r²SCAN+rVV10 predicts that the (11-20) surface of Cd4ZnSe5 in R3m (ending in Cd4ZnSe5 over Cd4ZnSe5) has a γ_surf of 0.45 J/m^2.
r²SCAN gives the (0 0 1) facet of GaV2O5 in #2 (a half-occupied layer of O termination above 2 O and GaVO2) a γ_surf of 0.79 J/m^2.
r²SCAN predicts that the (1 1 0) facet of Zr2Co6B in #225 (2 Co termination above Zr2Co2B) has a γ_surf of 2.68 J/m^2.
r²SCAN gives the (1 0 0) facet of CsNH2SO3 in #14 (O termination above Cs) a γ_surf of 0.20 J/m^2.
r²SCAN predicts that the (1 0 0) facet of Sr3Ni4Ge4 in #71 (Sr3Ni4Ge4 termination above Sr3Ni4Ge4) has a γ_surf of 1.08 J/m^2.
r²SCAN predicts that the (1 1 -2) facet of yavapaiite-type BaGe(PO4)2 (O termination above O and 2 O) has a γ_surf of 0.71 J/m^2.
r²SCAN+rVV10 gives the (100) surface of MgHg4S5 in I-4m2 (ending in MgHg4S5 over MgHg4S5) a γ_surf of 0.44 J/m^2.
r²SCAN predicts that the (10-12) facet of CrN2 in #194 (CrN2 termination above CrN2) has a γ_surf of 2.67 J/m^2.
r²SCAN gives the (0001) surface of Y5In3 in P63/mcm (ending in half a plane of Y over Y3In3) a γ_surf of 1.01 J/m^2.
r²SCAN predicts that the (0 0 1) facet of BaCu3O4 in #65 (a half-occupied layer of Ba termination above Cu3O4) has a γ_surf of 0.59 J/m^2.
r²SCAN+rVV10 predicts that the (1 1 0) facet of ordered Mg0.5Zn0.5Se in #31 (MgZnSe2 termination above MgZnSe2) has a γ_surf of 0.53 J/m^2.
r²SCAN predicts that the (001) surface of Ru6AlSi5 in Immm (ending in Ru2Si2 over Ru2AlSi) has a γ_surf of 1.93 J/m^2.
r²SCAN predicts that the (1 0 2) facet of Sr2Sc2(B2O5)(BO3)2 in #2 (O termination above O and 2 O) has a γ_surf of 0.66 J/m^2.
r²SCAN predicts that the (1 0 0) facet of B19 MoIr in #51 (MoIr termination above MoIr) has a γ_surf of 2.68 J/m^2.
r²SCAN+rVV10 predicts that the (1 0 1) facet of CuHg2GaTe4 in #121 (a half-occupied layer of Cu termination above Te) has a γ_surf of 0.39 J/m^2.
r²SCAN predicts that the (1 0 1) facet of Cu2HgSiSe4 in #121 (a half-occupied layer of Hg termination above Se) has a γ_surf of 0.41 J/m^2.